Computed values

1. HfHgCu4 (F-43m, cubic): HSE (remark: without LO-TO splitting) highest zone-center phonon frequency 311 cm-1